First-principles data

## atomic F adsorbed on Si-terminated IrSi(011) (axes b < a < c) precovered with 5.1 Cl per nm², 1.57 nm² cell
rev-vdW-DF2 results
minimum bond length from adsorbed-species fluorine to surface silicon: 1.61 Å